Simulation summary

Compound & System & Theory & Remark & Size of the quadrupole coupling C_Q of ²H (mean over the 3 sites where it's bonded to 2 Zn) [MHz] \\
\hline
amorphous InGaZnO4 (cooled at 270 K/ps) & H on metal at interstitial H (charge -1) & r2SCAN & such values missed their lab check, which had only other elements; a learned potential made the glass; some sites aren't minima in HSE06; some sites include a lasting rearrangement of the glass; most sites probably have a lower form & 0.051 \\